Simulation summary

formula, system, functional, remark, result
α-cristobalite SiO2(101) slab bearing 4.9 single silanols (≡Si-OH) per square nanometer of surface, "band of the O-H stretch of weakly hydrogen-bonded OH bonded to Si (the lower in wavenumber of 2 such; one mode per cell) at the reacting site after the step O-MoOCl3* + H2O → O-MoOCl2(OH)* + HCl (earlier: MoOCl4 binds at O-H and loses Cl as HCl), slab model with a cell area of 1.6 nm²", r2SCAN+rVV10, the product may have lower forms, d_avg of the bonds involved in the stretching mode 0.969 Å; Cartesian force constant of the bonded pair projected onto the bond axis 46.1 eV/Å²; H···Cl hydrogen-bond length 2.36 Å
hydroxylated (0001) surface of α-Al2O3 at a bridging OH coverage of 15.3 nm⁻², "band of the O-H stretch of OH bonded to two Al (the lower in wavenumber of 2 such; one mode per cell) at the reacting site before the step O-H* + RuCp2 → O-Ru(C5H5)* + CpH, slab model with a cell area of 1.4 nm²", r2SCAN+rVV10, -, d_avg of the bonds involved in the stretching mode 0.961 Å; Cartesian force constant of the bonded pair projected onto the bond axis 49.2 eV/Å²
bare Rh(111), "band of the Hf-Cl stretch of Cl bonded to Hf (one mode per cell) at the reacting site after the step HfCl4 → HfCl3* + Cl*, 1.0 nm² cell", rev-vdW-DF2, the product may have lower forms, d_avg of the bonds involved in the stretching mode 2.339 Å
β-Si3N4(0001) with 6.0 NH2 and 6.0 NH per nm², "band of the Si-N stretch of NH bonded to Hf and Si (mixed with the rock of NH2 bonded to Si; one mode per cell) at the reacting site after the step N-H* + HfCp(NMe2)3 → N-Hf(C5H5)(NMe2)2* + HNMe2, 1.5 nm² cell", rev-vdW-DF2, the product may have lower forms, d_avg of the bonds involved in the stretching mode 1.742 Å
OH-terminated amorphous InGaZnO4 (6.9 OH nm⁻²), "band of the Ga-O stretch of O bonded to Al, Ga and In (mixed with the symmetric In-O stretch of O bonded to Al, Ga and In; one mode per cell) at the reacting site after the step O-H* + O-AlMe2* → (O)2AlMe* + CH4 (earlier: AlMe3 monomer binds at O-H and loses Me as CH4), slab model with a cell area of 1.2 nm²", DFT (PBEsol), "one small patch, and a learned potential made the glass; another conformer than in r2SCAN+rVV10; the product may have lower forms", d_avg of the bonds involved in the stretching mode 1.899 Å
bare Ru(0001) surface, "band of the C-C stretch of CH bonded to two C and Ru (mixed with the bend of CH bonded to two C and two Ru; the 4th highest in wavenumber of 4 such; one mode per cell) at the reacting site after the step RuCp2 → C10H9Ru* + H* (RuCp2 dissociates at a C-H bond of a ring), slab model with a cell area of 1.0 nm²", r2SCAN+rVV10, the product may have lower forms, d_avg of the bonds involved in the stretching mode 1.428 Å; Cartesian force constant of the bonded pair projected onto the bond axis 27.5 eV/Å²; contribution of the assigned motion to the band 44 %
otherwise H-covered Si(110), "band of the Si-H stretch of SiH bonded to Ge and two Si (one mode per cell) at the reacting site before the step Br* + H* → HBr(g) (at two bonded surface atoms (Ge-Br and Ge-H)), 1.3 nm² cell", rev-vdW-DF2, -, d_avg of the bonds involved in the stretching mode 1.505 Å
bare Mo(110) surface, "band of the C-H stretch of CH3 bonded to three Mo (one mode per cell) at the reacting site before the step Me* → CH2* + H* (earlier: Me is adsorbed alone), slab model with a cell area of 1.1 nm²", r2SCAN+rVV10, -, d_avg of the bonds involved in the stretching mode 1.110 Å; Cartesian force constant of the bonded pair projected onto the bond axis 26.2 eV/Å²
amorphous HfO2 with 6.7 OH per nm², "band of the O-H stretch of OH bonded to two Hf (the higher in wavenumber of 2 such; one mode per cell) at the reacting site after the step O-HfCl3* + H2O → O-HfCl2(OH)* + HCl (earlier: HfCl4 binds at O-H and loses Cl as HCl), 1.2 nm² cell", DFT (PBEsol), "one small patch, and a learned potential made the glass; the product may have lower forms", d_avg of the bonds involved in the stretching mode 0.969 Å
bare Ir(111) surface, "band of the Ir-O stretch of O bonded to Ir and Mo (2 modes per cell) at the reacting site before the step MoO2Cl* → MoO2* + Cl* (earlier: MoO2Cl2 dissociates at its bond to Cl), slab model with a cell area of 1.0 nm²", r2SCAN+rVV10, -, d_avg of the bonds involved in the stretching mode 2.120 Å; Cartesian force constant of the bonded pair projected onto the bond axis 5.6 eV/Å²